Within HSE06 hybrid DFT, an O vacancy with added H near the interface of amorphous SiO2 on amorphous InGaZnO4 (model 2) (0.5 Å into the amorphous InGaZnO4 from interface 1) (remark: one site in one model; includes a wider rearrangement of the stack; a lower structure may be missing; the passivant doesn't stay bonded at the defect; binding against interstitial H probably comes from the glass's unlike sites, not an attraction; not checked against measurements) is found to have a binding energy of H relative to interstitial H at 5.0 Å into the amorphous SiO₂, positive for bound, EF at the a-InGaZnO₄ midgap of 0.69 eV.